Simulation summary

r2SCAN with HSE06 band edges gives the O self-interstitial in scheelite-type yttrium orthovanadate a no. of unpaired electrons for defect charge +2 of 0.00, a no. of unpaired electrons for defect charge +1 of 1, a no. of unpaired electrons for defect charge 0 of 0.00 and a no. of unpaired electrons for defect charge -2 of 0.00.
r2SCAN+rVV10 with HSE06 band edges predicts that Se-site F in TeSe5 (C2, monoclinic) (site 4c at 0.11 0.62 0.82) has a no. of unpaired electrons for defect charge +1 of 0.00, a no. of unpaired electrons for defect charge 0 of 1 and a no. of unpaired electrons for defect charge -1 of 0.00.
r2SCAN with HSE06 band edges gives a Se-on-Zn antisite defect in Zn2SeS (P3m1, trigonal) (site 1b at 1/3 2/3 0.48) (remark: further charges may be stable) a no. of unpaired electrons for defect charge +2 of 0.00, a no. of unpaired electrons for defect charge +1 of 1, a no. of unpaired electrons for defect charge 0 of 0.00 and a no. of unpaired electrons for defect charge -2 of 0.00.
r2SCAN with HSE06 band edges gives Ge on Mg's site in Mg2GeSe4 (Pnma) (site 4a at 0 0 0) (remark: further charges may be stable) a no. of unpaired electrons for defect charge +2 of 0.00, a no. of unpaired electrons for defect charge +1 of 1 and a no. of unpaired electrons for defect charge 0 of 0.00.